Simulation summary

TASK predicts that monoclinic CsRb$_{2}$InBr$_{4}$ in P2/m (+1.2% [010] uniaxial strain) has a theoretical E$_{g}$ (direct) of 5.002 eV. PBEsol predicts that IrRh in P-6m2 has a V/N of 13.8 Å3/atom. PBEsol gives rhombohedral SnGe$_{2}$Si$_{2}$ in R3m a DOS within ~0.2 eV of E$_{F}$ of 0.032 states/eV per atom, a Voigt–Reuss–Hill shear modulus of 44.26 GPa, a Young's modulus (Voigt–Reuss–Hill average) of 109.1 GPa, a C$_{11}$ of 130.6 GPa, a C$_{12}$ of 38.43 GPa and a C$_{13}$ of 32.45 GPa. PBEsol+DMFT predicts that hexagonal ScCo$_{3}$B$_{2}$ in P6/mmm has a largest paramagnetic-state d-shell local moment at long times of 0.118 μB, an instantaneous d-shell moment (maximum over sites) of 1.409 μB and a quasiparticle mass enhancement of 1.297. HSE06 predicts that hexagonal HfMgB$_{4}$ in P6/mmm (2:2 superlattice) has a theoretical bandgap of 0.00 eV. PET-OMAD-S (machine-learned potential) predicts that orthorhombic Cd$_{2}$HgS$_{2}$Te in Imm2 has a Voigt–Reuss–Hill shear modulus of 13.17 GPa, a Young's modulus (Voigt–Reuss–Hill average) of 36.44 GPa, a Hill-averaged Poisson ratio of 0.383, a longitudinal wave speed c$_{L}$ in a polycrystal of 3.367 km s⁻¹, a transverse elastic wave velocity in the polycrystal of 1.465 km s⁻¹ and a θ$_{D}$^el of 162.5 K. r2SCAN predicts that monoclinic Ba$_{3}$SrZn$_{2}$As$_{2}$Sb$_{2}$ in Pm has a V/N of 34.4 Å3/atom. PBEsol predicts that stannite Cu$_{2}$ZnGeSe$_{4}$ ((001) in-plane biaxial strain of -2%) has a strain energy of 4.356 meV/atom and an average in-plane stress (σ$_{xx}$ + σ$_{yy}$)/2 (tensile > 0) of -1.659 GPa. r2SCAN predicts that tetragonal HfTe$_{4}$ in P4/mcc has a theoretical bandgap of 0.00 eV. HSE06 predicts that tetragonal LiCo$_{2}$P$_{2}$ in I4/mmm has a theoretical bandgap of 0.00 eV. HSE06 predicts that orthorhombic Nb$_{6}$MoW$_{5}$ in Imm2 has an E$_{f}$ of -0.07 eV per atom. MACE-MPA-0 (machine-learned potential) gives YLiO2 in R-3m (remark: without LO-TO splitting) a highest-frequency Γ mode without LO–TO splitting of 798 1/cm. PBEsol predicts that tetragonal CsLiMnTe$_{2}$ in I$\bar{4}$m2 ((001) in-plane biaxial strain of +0.8%) (remark: not the ground state) has a lowest optical phonon frequency at Γ (imaginary shown as negative) of 51.68 1/cm. HSE06 predicts that RbCs2K2F5 in C2/m has an electron effective mass m* of 0.47 mₑ. rVV10 predicts that WO2 in C2/c (remark: doubtful) has a unit-cell edge length b of 5.737 Å. BLYP predicts that hexagonal La$_{2}$PtPdP$_{2}$ in P$\bar{6}$m2 has a lowest optical phonon frequency at Γ (imaginary shown as negative) of 36.91 1/cm.